{"formula": "amorphous HfO2 surface with OH at an areal density of 6.7 nm⁻²", "case": "F atom (bonded to Si; accepting an H bond from O; one of 2 alike) of intact adsorbed SiF4, adsorbed at an areal density of 0.84/nm²", "xc": "r2SCAN ΔSCF on r2SCAN+rVV10 geometries", "remark": "its lab check passed, but had no case like this; one small patch, and a learned potential made the glass", "F 1s BE (vs. E_vac of the adsorbate-free surface, one-point calibration to experiment) [eV]": 689.92}
{"formula": "fluorine-terminated silicon (111) with one Si-F bond per top-layer atom", "case": "etch step (*Si)3SiF + NH3(g) → (*Si)3Si(NH2) + HF(g) (NH3 replacing F), computational cell spanning 1.15 nm² in the surface plane", "xc": "transition-state theory on RPBE//r2SCAN+rVV10", "remark": "r2SCAN+rVV10 missed its lab check on barriers; the products lie above the transition state", "log10 of the rate of passage through the TS in s⁻¹ per free site from the gas-phase reactant at 1 Torr and 25 °C": -11.4, "log10 of the rate of passage through the TS in s⁻¹ per free site from the gas-phase reactant at 1 Torr and 250 °C": -5.9, "log10 of the rate of passage through the TS in s⁻¹ per free site from the gas-phase reactant at 1 Torr and 600 °C": -2.9}
{"formula": "a-InGaZnO4 (cooling rate 270 K/ps)", "case": "O atom (neighbours Zn at 1.88 Å (which has 4 O), Zn at 1.96 Å (4 O), Zn at 2.00 Å (3 O), Zn at 2.02 Å (4 O); 3.57 Å from the defect) at an O vacancy holding one H (charge -1; as H on metal; the missing O was bonded to 1 In, 1 Ga and 2 Zn; nearest metals Zn at 1.7 Å, Zn at 1.8 Å, Ga at 1.8 Å, In at 2.6 Å and Zn at 3.3 Å)", "xc": "HSE06 ΔSCF on r2SCAN geometries", "remark": "not checked against measurements; a learned potential made the glass; it may ionize in a larger cell; metals trap two of the electrons, and in HSE06 such forms are almost never as stable as charge +1; without the cell's charged background, about 0.2 eV higher per unit of positive charge", "ΔEB(O 1s) with respect to the pristine-film O average [eV]": -0.47}
{"formula": "low quartz (silicon dioxide)", "case": "oxygen–hydrogen defect pair (O_{i}–H_{i}), total magnetization (μB): 1 for q = 0, 0 for q = -1, metastable minimum for q = -1", "xc": "HSE06", "remark": "such values missed their lab check", "emission FWHM at 0 K for electron capture in charge state 0 [eV]": 0.81, "spectral width of the emission at T = 0 K (h⁺ capture, initial q = -1) [eV]": 0.65}